| Crystal | Method | Fröhlich coupling α of the electrons | Binding of the electrons' large polaron [meV] | Mass of the electrons' large polaron [mₑ] | Fröhlich coupling α of the holes | Binding of the holes' large polaron [meV] | Mass of the holes' large polaron [mₑ] |
|---|---|---|---|---|---|---|---|
| tetragonal zinc orthotitanate | r2SCAN | 3.07 | 236.9 | 3.662 | 3.52 | 272.8 | 6.529 |